TiNbO₄ [Cmmm], (100) facet, t_film = 16.6 Å; r2SCAN meta-GGA; work function: 4.67 eV